Computed values

Task: estimate the LAK + Landauer transport result for Cl in the Cu (fcc) Σ27 (115)[1-10] symmetric tilt grain boundary (taking the place of copper atoms, 1.0 solute atoms per square nanometre) (remark: the same calculation in r2SCAN missed its lab check on pure metals' clean boundaries; may depend on the cell's size; the solute changed the boundary's structure; may not be converged; the boundary changed form in its last relaxation).
Answer: excess specific resistance relative to the clean boundary 0.135 fΩ m², RA product 0.259 fΩ m², mean electron reflectivity 22.6 % and Landauer conductance per unit area 0.8719 ×10¹⁵ S/m²

Task: estimate the LAK + Landauer transport result for the C impurity in a Σ5(001) twist boundary of FCC Ir (at interstitial sites, 1.35 atoms nm⁻² of solute) (remark: the same calculation in r2SCAN missed its lab check on pure metals' clean boundaries; may not be converged).
Answer: excess specific resistance relative to the clean boundary 0.004 fΩ m², RA product 0.627 fΩ m², mean electron reflectivity 55.5 % and Landauer conductance per unit area 0.8854 ×10¹⁵ S/m²